{"compound": "Ni2GeSi", "space_group": "Pmc2_1, orthorhombic", "system": "-1.5% uniaxial deformation along [100]", "method": "MACE-MPA-0 (machine-learned potential)", "energy difference ΔE with respect to the unstrained lattice [meV atom⁻¹]": 0.514, "axial stress under uniaxial loading (tensile positive) [GPa]": -0.845}